Calculated properties

We ran r2SCAN meta-GGA on cubic Cu4Pd12S7 (copper palladium sulfide) (space group I-43m, cubic) and found that its formation energy is -0.17 eV/atom.
We ran r2SCAN meta-GGA on orthorhombic TaNbIr intermetallic (space group Cmmm, orthorhombic) and found that its density is 15.49 g/cm³, its energy above competing phases is 30 meV/atom, its cohesive energy is 7.72 eV/atom and its states at Fermi level is 0.67 per eV per atom.